transition state for O diffusion into W(110), most weakly held atom of an adsorbed O layer, 10.5 atoms per nm² (6 per cell), remainder left on the surface, between the shallow (≤ 2.15 Å) and deeper (2.15–4.3 Å) minima, both lowest-energy sites by rev-vdW-DF2 → O vibrational frequency (lower of two transverse modes, frozen lattice) 538 cm-1, frequency ν of the stiffer of the two O vibrations perpendicular to the diffusion path, host held fixed 818 cm-1
added oxygen atom in amorphous TiB2, in one cell, at the most stable site, with nearby atoms B 1.47, Ti 1.96, Ti 1.97, Ti 2.04 Å away by r2SCAN meta-GGA (remark: a learned potential made the glass) → frequency of the lowest of three localized O vibrations with the host held fixed 469 cm-1, O vibrational frequency (host atoms fixed, middle of three modes) 576 cm-1, ν_max of the three O modes (host fixed) 673 cm-1
transition state for diffusion of O into the Si-terminated C49-TiSi2(021) surface, axes a < c < b, 1.2 O atoms/nm², between its most stable site up to 2.37 Å deep and that 2.37 to 4.73 Å deep by rev-vdW-DF2 (remark: the real surface would probably be partly covered by its own adatoms) → O vibrational frequency (lower of two transverse modes, frozen lattice) 410 cm-1, frequency ν of the stiffer of the two O vibrations perpendicular to the diffusion path, host held fixed 613 cm-1
transition state of oxygen in-diffusion at the Al–Ir-terminated IrAl(110) surface, most weakly held atom of an adsorbed O layer, 5.9 atoms per nm² (3 per cell), remainder left on the surface, between the shallow (≤ 2.15 Å) and deeper (2.15–4.3 Å) minima, both lowest-energy sites by rev-vdW-DF2 (remark: the saddle leads to a state with another adatom moved) → O vibrational frequency (lower of two transverse modes, frozen lattice) 590 cm-1, frequency ν of the stiffer of the two O vibrations perpendicular to the diffusion path, host held fixed 684 cm-1
subsurface interstitial O under the Si-terminated PtSi(011) surface, axes b < a < c, 1.3 O atoms/nm², most stable site 2.37 to 4.73 Å deep by rev-vdW-DF2 → frequency ν of the softest of the three localized O modes with the host held fixed 239 cm-1, middle of the three vibrational frequencies of O (host atoms fixed) 486 cm-1, O local vibrational mode (LVM) frequency, highest of three, host frozen 719 cm-1
atomic O on the Rh(100) surface, the most weakly bound atom of an adsorbed layer of 5.2 O atoms/nm² (3 per cell), with the others left on the surface, most stable site by rev-vdW-DF2 → frequency ν of the softest of the three localized O modes with the host held fixed 154 cm-1, middle of the three vibrational frequencies of O (host atoms fixed) 462 cm-1, O local vibrational mode (LVM) frequency, highest of three, host frozen 518 cm-1